Simulation summary

a free-standing (011) film of 8 cation layers cut from polar orthorhombic (Pca21) HfO2 (polar axis c, with 1 × (O replaced by NH) on each face per 37 Å² cell) was studied in r2SCAN+rVV10 (remark: not checked against measurements; the bare film is only metastable; it may have no barrier to the lower form; sensitive to the arrangement of H; only metastable), where its IE shift vs. bare film (from bulk E_v, avg. of both faces) equals -0.15 eV.
a slab model of the orthorhombic Pca21 ZrO₂ (101) surface (free-standing, 4 cation layers) (polarization along c, per 37 Å² cell: 3 H₂O on each side, 1 H⁺ removed from the positive side and added to the negative side) was studied in r2SCAN+rVV10 (remark: not checked against measurements; the bare film is only metastable; sensitive to the arrangement of H), where its IE shift vs. bare film (from bulk E_v, avg. of both faces) equals -0.60 eV.
a free-standing (010) slab of antipolar orthorhombic (Pbca) Hf₀.₅Zr₀.₅O₂ with 6 cation layers (indexed using lattice parameters 10.0, 5.2 and 5.1 Å, alternating planes of hafnium and zirconium, uptake of 2 H₂O per 51 Å² cell on each face) was studied in r2SCAN+rVV10 (remark: not checked against measurements; the bare film is only metastable; sensitive to the arrangement of H), where its IE shift vs. bare film (from bulk E_v, avg. of both faces) equals -1.44 eV.